Calculated properties

Within GGA-PBE, BCN (space group R3m) is found to have a formation energy of -0.66 eV per atom. Within r2SCAN+U, Na2Fe2MoO5 (space group C2/m) is found to have a formation energy of -1.72 eV per atom. perovskite KNiF3 (space group Pm-3m) was studied in HSE, where its formation energy equals -2.70 eV per atom. OsGa2Al (space group No. 136) was studied in GGA-PBE, where its formation energy equals -0.26 eV per atom. NaIr2Ge2 (space group I4/mmm) was studied in r²SCAN, where its formation energy equals -0.40 eV per atom. CaAg6O8 (space group No. 225) was studied in r²SCAN, where its formation energy equals -0.57 eV per atom. LiB2C2 (space group No. 58) was studied in r²SCAN, where its formation energy equals -0.09 eV per atom. Within r²SCAN, La2Be3N2 (space group No. 65) is found to have a formation energy of -0.88 eV per atom. CeW4B4 (space group No. 86) was studied in GGA-PBE, where its formation energy equals -0.25 eV per atom. TaReO6 (space group R-3) was studied in r²SCAN, where its formation energy equals -2.25 eV per atom. Li2FeTe2 (space group No. 72) was studied in r2SCAN+rVV10, where its formation energy equals -0.69 eV per atom. Mg2MnOF4 (space group No. 58) was studied in r2SCAN+U, where its formation energy equals -3.32 eV per atom.